First-principles data

Task: estimate the optB88-vdW on rev-vdW-DF2 geometries result for an ordered monolayer of the phosphonic acid C12H27O3P (R-PO(OH)2 → RPO3* + H2, R = dodecyl) on clean Co(0001) single-crystal surface (coverage 3.81 molecules nm⁻², 1 per surface cell) (remark: not checked against measurements; uncertain by about 0.2 μB).
Answer: coating-induced spin moment change of the ferromagnetic slab 0.2 μB per molecule